First-principles data

When N(CH3)3-covered Al/Ru-terminated RuAl(110) (lateral cell area: 1.01 nm²) is calculated with RPBE//rev-vdW-DF2 (remark: not checked against measurements), the mean adsorption energy per adsorbate (negative if bound) (1.0 per nm²) is -0.13 eV and the mean adsorption energy per adsorbate (negative if bound) (2.0 per nm²) is -0.03 eV.

When the gas-phase ion-pair formation e⁻ + RhCp(CO)(thf) → RhCp(CO)⁻ + THF⁺ + e⁻ (thf: tetrahydrofuran) is calculated with PBE0-D3(BJ)//ωB97X-D3(BJ) (remark: not checked against measurements), the thermochemical threshold energy at 0 K is 8.50 eV.

We ran binary-encounter-Bethe (BEB) theory on G0W0 levels//ωB97X-D3(BJ) on gaseous Hf(NH2)3(NMe2) (name: triamido(dimethylamido)hafnium) (remark: not checked against measurements) and found that its total electron-impact ionization cross section at 70 eV is 22.8 Å², its total electron-impact ionization cross section at 100 eV is 22.1 Å², its total electron-impact ionization cross section at 200 eV is 17.6 Å², its total electron-impact ionization cross section at 500 eV is 10.3 Å² and its total electron-impact ionization cross section at 1000 eV is 6.24 Å².

When an O atom (bonded to 1 In and 2 Zn; to 2 In and 2 Zn without the defect; 3.98 Å from the defect) at interstitial H (charge -1; as a hydroxyl; nearest metals Zn at 2.6 Å, Zn at 2.7 Å, In at 3.0 Å, Ga at 3.5 Å and In at 3.8 Å) in a-InGaZnO4 at a low density of 4.75 g/cm³ is calculated with r2SCAN meta-GGA (remark: such values missed their lab check; a learned potential made the glass; the structure isn't a minimum in HSE06; metals trap two of the electrons, and in HSE06 such forms are almost never as stable as charge +1; includes a lasting rearrangement of the glass), the quadrupole coupling C_Q of ¹⁷O is -3.38 MHz and the field-gradient asymmetry η is 0.58.

When the band of the O-H stretch of hydrogen-bonded OH bonded to three Al (3 modes per cell) at the reacting site before the step O-H* + SiMe3(NMe2) → O-SiMe3* + HNMe2 on hydroxylated α-Al2O3(1-102) with terminal and bridging OH densities of 4.1 and 4.1 nm⁻² (A_cell = 1.2 nm²) is calculated with DFT (PBEsol) (remark: not checked against measurements; rough, from few k-points), the infrared intensity (per cell, summed over both in-plane directions) is 6000 km/mol.

When boron trapped by the carbon vacancy in VC (No. 225) (relative to the defect-free crystal, B adjacent to 6 V, B2H6 as B source and H2 as by-product, pure C as reservoir for the removed C) is calculated with RPBE on rescaled r²SCAN geometries (remark: not checked against measurements; run without spin, though r2SCAN would give the crystal moments), the solution energy (without zero-point energy) is 0.29 eV and the solution energy (with zero-point energy from r2SCAN) is -0.02 eV.

When the intermediate in the aqueous cleavage of the Si-O bond of Si((CH2)3NH2)(OH)2-OSiH3 (a cluster model of a low-k film or a silane's monolayer) by H3PO4 (3 further explicit waters, etchant at 1 mol/L, associative path; at this point: adduct) is calculated with B3LYP-D4/C-PCM, the Si-O distance (bond to the leaving group) is 1.750 Å.

We ran DFT (PBEsol) on the band of the bend of SiH bonded to Ge and two Si (2 modes per cell) at the reacting site after the step Ge2H6(g) → Ge2H5* + H* (at the two atoms of one dimer (bare Si and bare Ge)) on Si(001)-(2×1) slab with the remaining surface sites passivated by hydrogen (A_cell = 2.4 nm²) (remark: not checked against measurements; the product may have lower forms) and found that its infrared intensity (per cell, field normal to the surface) is 28 km/mol.

We ran optB88-vdW on HfCp(NMe2)3 adsorbed on bare C54-TiSi2(001) (coverage 0.64 per nm², reacted: split into HfC6H18N3 (on Si and Ti) and C5H5 (on Ti), 5 Hf-C bonds opened) (remark: not checked against measurements; the thin slab distorts; the surface is metastable, as it has a lower form; other products may be lower) and found that its reactive adsorption energy from the gas (negative if exothermic) is -2.68 eV.

When N at the C position complexed with Mg at the Si position in 4H-SiC (4H polytype, charge +1, spin 1, on the hexagonal site of C and the quasi-cubic site of Si, about Cs symmetry, nucleus: Si with 4 C at 1.87 to 1.90 Å, 1.87 Å from the atom with the most spin, mean of 2 alike) is calculated with HSE06 hybrid DFT (remark: the isotropic part lacks core polarization), the isotropic ²⁹Si hyperfine coupling a is 11.7 MHz and the axial ²⁹Si hyperfine coupling b (A∥ = a + 2b) is -0.75 MHz.

We ran HSE06-D3(BJ)//r²SCAN+rVV10 on the reaction B(C2H5)3(g) + H* → B(C2H5)2* + C2H6(g) (exchange with a surface group; the molecule's C atom bonds to the surface group's H atom, and the rest of the molecule stays on the surface) at a surface N adatom on H-covered InN(0001)-2×2 with N adatoms (1.30 nm² cell) (remark: not checked against measurements) and found that its activation barrier (from the adsorbed state) is 1.99 eV, its transition-state energy (relative to the separated reactants) is 0.28 eV and its reverse barrier (from the adsorbed products) is 2.22 eV.

We ran PBEsol ΔSCF on HSE06 geometries on an O atom (bonded to 3 Al at 1.76 to 2.04 Å; 1.7 Å from the defect's centre; 3.5 Å into the amorphous Al2O3 from the interface) at an O vacancy (charge +2; 1.9 Å into the amorphous Al2O3 from the interface) in a stack of Al2O3 (amorphous) on Ga2O3(-201) (β phase) (remark: atoms' shifts narrowly missed their lab check; one small model of the interface; the glass has partly ordered; includes this model's interface dipole) and found that its core-level O 1s binding-energy shift (relative to the mean line inside the β-Ga2O3 without the defect) is 0.97 eV, its initial-state part of the O 1s shift (relative to the mean line inside the β-Ga2O3 without the defect) is 0.15 eV and its final-state (screening) part of the O 1s shift (relative to the mean line inside the β-Ga2O3 without the defect) is 0.82 eV.

We ran r2SCAN meta-GGA on an O atom (bonded to 2 Ga and 1 Zn at 1.83 to 1.97 Å) in amorphous In-Ga-Zn oxide (In:Ga:Zn = 1:2:1) (defect-free, quenched sample 5) (remark: such values missed their lab check; a learned potential made the glass) and found that its quadrupole coupling C_Q of ¹⁷O is 5.41 MHz and its field-gradient asymmetry η is 0.39.

When an In atom (bonded to 6 O; 2.91 Å from the defect) at interstitial H (charge +1; as a hydroxyl; nearest metals Zn at 2.4 Å, Zn at 2.4 Å, Zn at 2.4 Å, Zn at 2.6 Å and In at 2.7 Å) in amorphous In-Ga-Zn oxide (In:Ga:Zn = 1:1:4) is calculated with LAK on r²SCAN geometries (remark: such values missed their lab check, which had only other elements; a learned potential made the glass; includes a lasting rearrangement of the glass), the quadrupole coupling C_Q of ¹¹⁵In is 346 MHz.

When the reaction O-GaEt2* + O3 → O-GaEt(OOOEt)* (oxidant's insertion; following O-H* + GaEt3 → O-GaEt2* + C2H6; the grafted Ga is bonded to one O and one OH of the surface) on hydroxylated α-cristobalite SiO2(101) with 4.9 single silanols per nm² (lateral cell area of 1.63 nm²) is calculated with transition-state theory on HSE06-D3(BJ)//r²SCAN+rVV10 (remark: not checked against measurements; a barrierless path may exist; a higher saddle may lie on the way; one determinant describes ozone poorly; the saddle covers only a later part of the step), the log10 of the rate constant of crossing the barrier in s⁻¹ (from the start of the path, 100 °C) is 11.2, the log10 of the rate constant of crossing the barrier in s⁻¹ (from the start of the path, 200 °C) is 11.3, the log10 of the rate constant of crossing the barrier in s⁻¹ (from the start of the path, 300 °C) is 11.4 and the log10 of the rate constant of crossing the barrier in s⁻¹ (from the start of the path, 400 °C) is 11.5.

We ran binary-encounter-Bethe (BEB) theory on G0W0 levels//ωB97X-D3(BJ) on gaseous RuF2Cl (name: chlorodifluororuthenium) (remark: not checked against measurements) and found that its peak total electron-impact ionization cross section is 10.8 Å² and its electron energy at the peak of the ionization cross section is 90 eV.